First-principles data

Within r²SCAN+rVV10, trigonal SnIn4S7 (space group P-3m1) (remark: without LO-TO splitting) is found to have a top optical phonon of 290 cm⁻¹. tetragonal Cs2MoOBr5 (space group I4mm) (-1.5% biaxial strain in the (001) plane) was studied in HSE06 (remark: without LO-TO splitting), where its top optical phonon equals 1019 cm⁻¹. Within r2SCAN, Mg2WO5 (space group Cmcm) (remark: without LO-TO splitting) is found to have a top optical phonon of 889 cm⁻¹. ScNi4Au (space group F-43m) was studied in r2SCAN (remark: without LO-TO splitting), where its top optical phonon equals 360 cm⁻¹. YZnSi (space group I41md) was studied in HSE06 (remark: without LO-TO splitting), where its top optical phonon equals 364 cm⁻¹. TlRbHgTe (space group F-43m) was studied in PBEsol (remark: without LO-TO splitting), where its top optical phonon equals 96 cm⁻¹. Al5P2As2Sb (space group R3m) was studied in r2SCAN (remark: without LO-TO splitting), where its top optical phonon equals 455 cm⁻¹. Within PBEsol, tetragonal Sc2Te (space group I4/mmm) (-1.5% biaxial strain in the (001) plane) (remark: without LO-TO splitting) is found to have a top optical phonon of 299 cm⁻¹. Within PET-OMAD-S (machine-learned potential), rhombohedral In3Ga2AsSb4 (space group R3m) (-1.5% uniaxial strain along [0001]) (remark: without LO-TO splitting) is found to have a top optical phonon of 242 cm⁻¹. Within PBEsol, NbTi2AlB (space group P4/mmm) (remark: without LO-TO splitting) is found to have a top optical phonon of 738 cm⁻¹. Within PBEsol, trigonal BAl2P2As (space group P3m1) (remark: without LO-TO splitting) is found to have a top optical phonon of 647 cm⁻¹. orthorhombic MnPd2PtO6 (space group Cmmm) (+0.75% biaxial strain in the (001) plane) was studied in r2SCAN (remark: without LO-TO splitting), where its top optical phonon equals 710 cm⁻¹. tetragonal AgGa2SbTe2 (space group I-4m2) was studied in PBEsol (remark: without LO-TO splitting), where its top optical phonon equals 217 cm⁻¹. Within HSE06, monoclinic In3GaP3As (space group Cm) (+2.4% biaxial strain in the (001) plane, other dimensions held) (remark: without LO-TO splitting) is found to have a top optical phonon of 327 cm⁻¹. tetragonal Ag4O3 (space group I41/amd) (on the lattice of Cu4O3) was studied in MACE-MPA-0 (machine-learned potential) (remark: without LO-TO splitting), where its top optical phonon equals 842 cm⁻¹. Within HSE06+D3, hexagonal LaFBr2 (space group P63/mmc) (+1.5% uniaxial strain along [11-20], other dimensions held) (remark: without LO-TO splitting) is found to have a top optical phonon of 294 cm⁻¹. Within rVV10, monoclinic SnW2Se6 (space group C2/m) (remark: without LO-TO splitting) is found to have a top optical phonon of 277 cm⁻¹. rhombohedral In2As2STe5 (space group R3m) was studied in LDA (remark: without LO-TO splitting), where its top optical phonon equals 224 cm⁻¹. Within PBEsol, Fr4ZnSb2 (space group R-3m) (remark: without LO-TO splitting) is found to have a top optical phonon of 273 cm⁻¹. Within SevenNet-l3i5 (machine-learned potential), monoclinic Cs2LaBiS4 (space group P2/m) (remark: without LO-TO splitting) is found to have a top optical phonon of 234 cm⁻¹. Within PET-OMat-S (machine-learned potential), monoclinic CaP3 (space group C2/m) (on the lattice of BaP3) (remark: without LO-TO splitting) is found to have a top optical phonon of 398 cm⁻¹. LaRhAsF (space group P4/nmm) was studied in PBEsol (remark: without LO-TO splitting), where its top optical phonon equals 266 cm⁻¹. Within r²SCAN+D3(BJ), orthorhombic LuScTe2BrCl (space group Pmm2) (+3% biaxial strain in the (001) plane) (remark: without LO-TO splitting) is found to have a top optical phonon of 261 cm⁻¹. InGaPSb (space group P3m1) (-2% biaxial strain in the (0001) plane) was studied in r2SCAN (remark: without LO-TO splitting), where its top optical phonon equals 313 cm⁻¹.